[WC] Zn4Te3S (P-43m): energy of mixing from ZnTe and ZnS in the F-43m structure = 42.04 meV/atom